| crystal | space group | case | functional | remark | result |
|---|---|---|---|---|---|
| Ru(0001) (clean) | - | band of the W-F stretch of F bonded to Ru and W (the higher in wavenumber of 2 such; one mode per cell) at the reacting site after the step WF6 → WF5* + F*, computational cell 1.0 nm² in area | PBEsol | the product may have lower forms | mean bond length ⟨r⟩ of the stretching bonds 2.024 Å |
| cubic TiC | Fm3̄m | bismuth diffusion by exchange with a vacancy, substituting for C, as a complex with a vacant C site | optB86b-vdW on r2SCAN geometries | not checked against measurements; activation energies built on it missed their lab check | migration energy for three-dimensional diffusion 3.16 eV; highest transition-state energy among the impurity hops, referenced to the ground-state impurity–vacancy complex 1.80 eV |